Computed values

LDA+U predicts that MgNiO3 [R-3] has a calculated band gap E_g of 1.68 eV.